crystal	case	method	remark	electron Schottky barrier height with polarization pointing away from the interface [eV]	electron Schottky barrier height with polarization pointing toward the interface [eV]	p-type Schottky barrier with polarisation pointing away from the interface [eV]	Schottky barrier for holes ΦBp (P toward the contact) [eV]
short-circuited TaN(111)/Hf0.5Zr0.5O2(001)/TaN(111) capacitor with a polar Pca2_1 film and Ta-terminated electrodes	8 cation planes thick, ordered alloy, rock-salt TaN strained to fit the film, abrupt single-domain model, polarization counted from cubic fluorite, with 1/2 O removed and 1/2 F added for each outermost cation at its top interface, polarized toward the top interface	PBEsol with a finer k-mesh on r2SCAN+rVV10 geometries	the same calculation in HSE06 missed its lab check; an electrode reconstructed	0.68	1.32	3.37	2.73
polar orthorhombic Hf0.5Zr0.5O2(111) thin film (space group Pca2_1) with platinum (111) top and bottom electrodes shorted together	6 cation planes thick, ordered alloy, fcc Pt strained to fit the film, abrupt single-domain model, polarization counted from cubic fluorite, with La in place of all the outermost cations and 1/2 O removed for each outermost cation at its top interface, polarized away from the top interface	RPBE on r2SCAN+rVV10 geometries	the same calculation in HSE06 missed its lab check	3.08	2.10	0.96	1.94
short-circuited Ru(0001)/HfO2(111)/Ru(0001) capacitor with a polar Pca2_1 film	6 cation planes thick, hcp Ru strained to fit the film, abrupt single-domain model, polarization counted from cubic fluorite, with 1/2 O removed and 1/2 F added for each outermost cation at its top interface, polarized toward the top interface	PBEsol on r2SCAN+rVV10 geometries	the same calculation in HSE06 missed its lab check	1.80	1.91	2.54	2.43
MFM capacitor at 0 V (ferroelectric: tetragonal P4mm BaTiO3 (001), both electrodes: Pt (001))	17 cation planes, BaO termination, platinum (fcc) strained to fit the film, abrupt single-domain model, strontium replacing every outermost cation at the top interface, polarization pointing away from the top	PBEsol on r2SCAN+rVV10 geometries	the same calculation in HSE06 missed its lab check	0.74	0.96	1.09	0.87
wurtzite-type Al0.86Sc0.14N(0001) capacitor with Ta-terminated TaN(111) electrodes at zero bias	thickness = 8 cation planes, lower-concentration cation in ordered zigzag chains, misfit strain applied to the rock-salt TaN electrodes, abrupt interfaces and a single domain assumed	HSE06 band edges on the r2SCAN+rVV10 line-up	this method missed its lab check; an electrode reconstructed	2.11	2.28	2.71	2.53
shorted MIM capacitor with a wurtzite Al0.67Sc0.33N(0001) dielectric and Pt(111) electrodes	8 cation planes thick, ordered alloy (minority cations in zigzag chains), epitaxially strained fcc Pt, ideally abrupt interfaces, single polar domain, Nb as the top electrode's first atomic plane, P up, toward the top interface	RPBE on r2SCAN+rVV10 geometries	the same calculation in HSE06 missed its lab check; an electrode reconstructed	1.63	1.50	1.29	1.42
short-circuited TiN(111)/Hf0.5Zr0.5O2(001)/TiN(111) capacitor with a polar Pca2_1 film and Ti-terminated electrodes	8 cation planes thick, ordered alloy, rock-salt TiN strained to fit the film, abrupt single-domain model, polarization counted from cubic fluorite, with 1/2 O removed and 1/2 F added for each outermost cation at its top interface, polarized away from the top interface	RPBE on r2SCAN+rVV10 geometries	the same calculation in HSE06 missed its lab check; the film became distorted at an interface	0.82	0.34	3.31	3.78
shorted Hf0.5Zr0.5O2-based FeCAP (Pca21 phase, (001) orientation) with CoSi2(001) electrodes terminated by silicon	8 cation planes thick, ordered alloy, fluorite-type CoSi2 strained to fit the film, abrupt single-domain model, polarization counted from cubic fluorite, with 1 O added for each outermost cation at its top interface, polarized away from the top interface	r2SCAN+rVV10	the same calculation in HSE06 missed its lab check; the electrode is strained by up to 5.1%	1.41	1.49	3.17	3.09
a shorted capacitor of polar (Pca21) Hf0.5Zr0.5O2 (111) between Rh(111) electrodes	6 cation planes thick, ordered alloy, fcc Rh strained to fit the film, abrupt single-domain model, polarization counted from cubic fluorite, with 1/2 O added and 1/2 H added for each outermost cation at its top interface, polarized toward the top interface	HSE06 band edges on the r2SCAN+rVV10 line-up	this method missed its lab check	2.57	2.97	3.18	2.78
a shorted capacitor of polar (Pca21) Hf0.5Zr0.5O2 (111) between Ir(111) electrodes	6 cation planes thick, ordered alloy, fcc Ir strained to fit the film, abrupt single-domain model, polarization counted from cubic fluorite, with 1/2 O added and 1/2 H added for each outermost cation at its top interface, polarized away from the top interface	LDA on r2SCAN+rVV10 geometries	the same calculation in HSE06 missed its lab check	2.18	1.95	1.80	2.02
short-circuited TiN(111)/ZrO2(001)/TiN(111) capacitor with a polar Pca2_1 film and Ti-terminated electrodes	8 cation planes thick, rock-salt TiN strained to fit the film, abrupt single-domain model, polarization counted from cubic fluorite, with 1/2 O added for each outermost cation at its top interface, polarized away from the top interface	LDA on r2SCAN+rVV10 geometries	the same calculation in HSE06 missed its lab check; a band edge is near the Fermi level in r2SCAN+rVV10, so carriers may spill into the film; electrons in the film probably pin an interface's barrier	0.47	0.24	3.35	3.58
short-circuited W(110)/Hf0.5Zr0.5O2(001)/W(110) capacitor with a polar Pca2_1 film	film 8 cation planes thick, ordered alloy, bcc W coherently strained to the film, abrupt single-domain model, polarization relative to cubic fluorite, V for every outermost cation and 1/2 O added per outermost cation at the top interface, polarized away from the top interface	RPBE on r2SCAN+rVV10 geometries	the same calculation in HSE06 missed its lab check; sensitive to spin	1.82	1.81	2.37	2.38